First-principles data

Q: What does optB86b-vdW on r²SCAN geometries give for lanthanum impurity atoms dissolved in Nb4N3 [I4/mmm, No. 139] (chemical potentials bounded by the elemental phases or spontaneous vacancy formation, competing compounds not considered) (remark: the same calculation in r2SCAN missed its lab check)?
A: The equilibrium activation energy Q for diffusion via Nb vacancies in the Nb-rich limit, measured from its lowest-energy site is 5.16 eV and the equilibrium activation energy Q for diffusion via Nb vacancies in the N-rich limit, measured from its lowest-energy site is 3.15 eV.

Task: estimate the optB86b-vdW on r²SCAN geometries result for dissolved Mo in NbSi2 [P6222] (rich limits set by the pure elements or spontaneous vacancies, ignoring other compounds) (remark: the same calculation in r2SCAN missed its lab check; this route is in doubt).
Answer: equilibrium activation energy Q for diffusion via Nb vacancies in the Nb-rich limit, measured from its lowest-energy site 8.45 eV and equilibrium activation energy Q for diffusion via Nb vacancies in the Si-rich limit, measured from its lowest-energy site 6.85 eV